Calculated properties

## tetragonal In4ZnPd (No. 123)
vdW-DF3-opt2 results
calculated band gap: 0.00 eV

## monoclinic C10H10F6IN2P (No. 12), -0.5% biaxial strain in the (100) plane
CAM-B3LYP results
calculated band gap: 7.79 eV

## orthorhombic Li12As2BiP (No. 44), -3.6% uniaxial strain along [010]
r2SCAN+D4 results
calculated band gap: 0.74 eV

## In2Al3As3Sb2 (Imm2)
PBEsol results
calculated band gap: 0.32 eV

## tetragonal ZnAg2O4 (No. 88)
HSE06@PBE results
calculated band gap: 2.08 eV

## orthorhombic ZnCdTe2 (No. 39)
PBEsol results
calculated band gap: 0.87 eV

## trigonal Nb6Mg3O11 (No. 164), +0.75% biaxial strain in the (10-10) plane
evGW@r2SCAN results
calculated band gap: 1.36 eV

## trigonal Al3Ga3In2As8 (No. 156), P3m1 order with 0% unlike pairs
HSE06 results
calculated band gap: 1.09 eV

## rhombohedral Al3In4P5As2 (No. 160)
PBEsol results
calculated band gap: 0.84 eV

## monoclinic C18H8N4O2 (No. 12)
HSE06+D3(BJ) results
calculated band gap: 2.81 eV

## trigonal Fe2NbSr3O9 (No. 164)
optB86b-vdW results
calculated band gap: 0.00 eV

## cubic PtRu (No. 221)
MS2 results
calculated band gap: 0.00 eV

## rhombohedral Pb4MgSe5 (No. 166)
HSE06 results
calculated band gap: 0.71 eV

## monoclinic Sn3Zn4SiP8 (No. 5), +2.4% biaxial strain in the (001) plane
HSE06 results
calculated band gap: 1.69 eV

## tetragonal AlNa3F6 (No. 139), at 10 GPa
MS-PBEl results
calculated band gap: 6.39 eV

## BTe (Fmm2), +2.25% shear strain between [010] and [100]
M08-HX results
remark: doubtful: the k-points may have missed a band edge, or a crossing of bands
calculated band gap: 3.83 eV